[HSE12s] AuNi2Pb in P4/mmm: atomic volume = 15 Å³/atom
[SG4] rutile GeO2 in P42/mnm, +2% strain along the [001] axis, no transverse cell relaxation: calculated energy band gap = 1.3 eV [measured: unstrained GeO2 (rutile, P42/mnm): band gap 4.68 eV]
[DFT-r2SCAN] Br2Fr2IK in C2/m: atomic volume = 49 Å³/atom
[BLYP] RbBa2TaO5 in Immm (remark: doubtful): electron effective mass = 1.39 m0
[DFT-r2SCAN] wurtzite GaN in P63mc, -2% biaxial strain in the (10-10) plane: lattice parameter c = 5.090 Å, density ρ = 6.247 g/cm3, mean distance to the closest neighbouring atom = 1.932 Å, minimum distance from Ga to its nearest neighbors = 1.932 Å, longest Ga–neighbour distance in the first coordination sphere = 1.940 Å, strain component in the direction normal to (10-10) = 1.341 % [measured: unstrained GaN (wurtzite, P63mc): a = 3.189, c = 5.186 Å (298 K), density 6.1 g/cm³ (300 K)]
[PET-OMat-S (machine-learned potential)] ordered InP0.75Sb0.25 in I-42m: bulk modulus = 51 GPa
[DFT-PBEsol] rock-salt AsSn, external pressure of 2 GPa: a-axis length = 5.667 Å, density ρ = 7.068 g/cm3, mean distance to the closest neighbouring atom = 2.833 Å, minimum distance from As to its nearest neighbors = 2.833 Å, longest As–neighbour distance in the first coordination sphere = 2.833 Å, ΔV/V = -2.541 % [measured: AsSn (cubic, Fm-3m) at ambient pressure: a = 5.692 Å]
[MACE-MPA-0 (machine-learned potential)] AgMoPt2 in P4/mmm: C44 = 65.66 GPa, Hill-averaged Poisson ratio = 0.328, polycrystalline longitudinal sound velocity = 4.164 km/s, aggregate shear-wave velocity VS = 2.106 km/s, θD^el = 278.3 K
[DFT-PBEsol] Pb7Se6Te in R3m (remark: without LO-TO splitting): highest Γ-point phonon frequency = 167 cm^-1
[PET-OMat-S+D3(BJ) (machine-learned potential)] ordered Ge0.125Si0.875C in R3m: C44 = 156.0 GPa, Hill-averaged Poisson ratio = 0.170, empirical-model Hv = 27.52 GPa, polycrystalline longitudinal sound velocity = 11.25 km/s, aggregate shear-wave velocity VS = 7.091 km/s, θD^el = 1062 K
[DFT-HSE06] BaN2Ti in P4/nmm: lowest q = 0 optical phonon frequency ν_opt (minus sign if imaginary) = 81.68 cm^-1
[r2SCAN+rVV10] BIn2OZr4 in P-3m1: formation energy from the elements = -1.0 eV/atom
[DFT-PBEsol] HfRuAl2 in F-43m: bulk modulus = 165 GPa
[optB86b-vdW] ordered YRh2Al0.5Ga1.5 in Amm2: DOS within ~0.2 eV of EF = 0.503 states/eV per atom
[PET-OMAD-S (machine-learned potential)] Mg2Sn2Sr in I4/mmm (remark: without LO-TO splitting): highest Γ-point phonon frequency = 242 cm^-1
[DFT-PBEsol] AgLa2Ni in R3m (remark: without LO-TO splitting): highest Γ-point phonon frequency = 145 cm^-1
[MACE-MPA-0 (machine-learned potential)] Y3ZnCd2In6 in C2/m: modulus of rigidity (Hill average) = 33.36 GPa, Hill Young's modulus EH = 83.51 GPa, maximum zone-centre vibrational frequency of the computational cell = 159.6 cm^-1, YZnIn2–YCdIn2 mixing energy (P4/mmm endmembers as reference) = 2.052 meV per atom, Hill-averaged Poisson ratio = 0.252, polycrystalline longitudinal sound velocity = 3.755 km/s
[DFT-PBEsol] Cs2GaScTe4 in C2: bulk modulus = 12 GPa
[WC] AgBaN2 in P4/mmm, lattice parameters set to BaAgO2 values: DOS within ~0.2 eV of EF = 1.201 states/eV per atom, average vF = 3.126 10⁵ m/s
[DFT-r2SCAN] Ba3CaFe2O9 in P-3m1 (remark: not the ground state; doubtful): harmonic mean of the directional hole effective masses = 1.430 m0
[DFT-PBEsol] IrMnNiV in Pmmm, -1% [100] uniaxial strain (remark: doubtful): DOS within ~0.2 eV of EF = 0.755 states/eV per atom, average vF = 3.414 10⁵ m/s, spin polarisation of the electronic states near the Fermi level = 0.80 %, maximum spin magnetic moment on a single atom = 1.856 Bohr magnetons, energy relative to the unstrained structure = 0.810 meV per atom, axial stress under uniaxial loading (tensile positive) = -2.300 GPa
[optB88-vdW] Ta3Ag2 in Fmmm: DOS within ~0.4 eV of EF = 0.603 states/eV per atom
[DD-r2SCANH] AgO4SbZn in I-4: calculated minimum vertical band gap = 3.621 eV
[PBEsol+SOC] Bi2CuO6Ru in R3 (remark: not the ground state): maximum absolute local orbital moment = 0.026 Bohr magnetons